DFT results

S on N's site next to a vacancy of N in wurtzite GaN in P63mc (charge +1, spin 1/2, about C1 symmetry, nucleus: Ga with 3 N at 1.93 to 1.95 Å, with the most spin) was studied in PBEsol on HSE06 geometries (remark: the isotropic part lacks core polarization), where its isotropic hyperfine parameter a(⁶⁹Ga) equals 599 MHz and its b(⁶⁹Ga) (axial hf term, A∥ = a + 2b) equals 30.8 MHz.